Calculated properties

Within PBE, LiLaTi₂O₆ (space group I-42m) (at 4.5 GPa) is found to have a lattice parameter a of 5.373 Å, a cell length c of 7.764 Å, a crystal density of 5.003 g/cc, an average nearest-neighbor distance of 2.042 Å, a shortest Li–neighbor distance in the first coordination shell of 2.369 Å and a longest Li–neighbour distance in the first coordination sphere of 2.686 Å.
Within PBEsol, Mg2SiO4 (space group P-3m1) is found to have a lattice parameter a of 5.947 Å, a cell length c of 4.791 Å, a crystal density of 3.184 g/cc, an average nearest-neighbor distance of 1.774 Å, a shortest Si–neighbor distance in the first coordination shell of 1.623 Å and a longest Si–neighbour distance in the first coordination sphere of 1.663 Å. Experimentally, Mg2SiO4 (forsterite, Pnma) has a density of 3.22 g/cm³ (theoretical density).
Within PBEsol, PbZnO2 (space group P4/nmm) (+2% biaxial strain in the (001) plane) is found to have a lattice parameter a of 4.060 Å, a cell length c of 8.738 Å, a crystal density of 7.023 g/cc, an average nearest-neighbor distance of 2.188 Å, a shortest Pb–neighbor distance in the first coordination shell of 2.336 Å and a longest Pb–neighbour distance in the first coordination sphere of 2.336 Å.
Within PBEsol, Mg₂Zn₂STe₃ (space group Pm) is found to have a lattice parameter a of 7.362 Å, a b lattice parameter of 4.272 Å, a cell length c of 7.508 Å, a crystal density of 4.415 g/cc, an average nearest-neighbor distance of 2.549 Å and a conventional unit cell angle β of 108.8 degrees.
TiSiO4 (space group C2) (+0.5% biaxial strain in the (100) plane) was studied in PBE, where its lattice parameter a equals 9.214 Å, its b lattice parameter equals 5.314 Å, its cell length c equals 9.335 Å, its crystal density equals 2.034 g/cc, its average nearest-neighbor distance equals 1.706 Å and its shortest Ti–neighbor distance in the first coordination shell equals 1.813 Å.
platinum(IV) selenide (space group Pa-3) (at 3 GPa) was studied in PBEsol, where its lattice parameter a equals 6.095 Å, its crystal density equals 10.36 g/cc, its average nearest-neighbor distance equals 2.513 Å and its ⟨d⟩ from the Pt site to its 6 NNs equals 2.513 Å. Experimentally, PtSe2 (P-3m1) at ambient pressure has a density of 9.53 g/cm³.
Within r2SCAN, LuPtSn (space group P-62m) (+1% biaxial strain in the (0001) plane) is found to have a lattice parameter a of 7.480 Å, a cell length c of 3.903 Å, a crystal density of 12.87 g/cc, an average nearest-neighbor distance of 2.852 Å, a shortest Lu–neighbor distance in the first coordination shell of 3.001 Å and a longest Lu–neighbour distance in the first coordination sphere of 3.289 Å. Experimentally, unstrained LuPtSn (Fe2P type, P-62m) has a = 7.382, c = 3.902 Å.
Within PBEsol, KCrH₃ (space group Pm-3m) is found to have a lattice parameter a of 3.845 Å, a crystal density of 2.748 g/cc and an average nearest-neighbor distance of 2.082 Å.
Sc2PCl2Br (space group P2/m) was studied in PBE+D3(BJ), where its lattice parameter a equals 6.054 Å, its b lattice parameter equals 4.103 Å, its cell length c equals 13.21 Å, its crystal density equals 2.755 g/cc, its average nearest-neighbor distance equals 2.482 Å and its conventional unit cell angle β equals 93.51 degrees.
YLuAl₂O₆ (space group P-3m1) was studied in PBE, where its lattice parameter a equals 3.430 Å, its cell length c equals 11.48 Å, its crystal density equals 5.873 g/cc, its average nearest-neighbor distance equals 1.941 Å, its shortest Lu–neighbor distance in the first coordination shell equals 2.222 Å and its longest Lu–neighbour distance in the first coordination sphere equals 2.222 Å.
Ag2Sn3 (space group P-3m1) was studied in PBE, where its lattice parameter a equals 4.666 Å, its cell length c equals 6.698 Å, its crystal density equals 7.520 g/cc, its average nearest-neighbor distance equals 2.917 Å, its shortest Sn–neighbor distance in the first coordination shell equals 2.899 Å and its longest Sn–neighbour distance in the first coordination sphere equals 3.654 Å.
Within PBEsol, GeSi₂O₆ (space group C222) (at 12 GPa) is found to have a lattice parameter a of 5.006 Å, a b lattice parameter of 8.364 Å, a cell length c of 5.690 Å, a crystal density of 3.134 g/cc, an average nearest-neighbor distance of 1.603 Å and a shortest Si–neighbor distance in the first coordination shell of 1.583 Å.